r2SCAN meta-GGA run on LuBiB₂O₆ (space group R3̄) finished: static dielectric constant = 19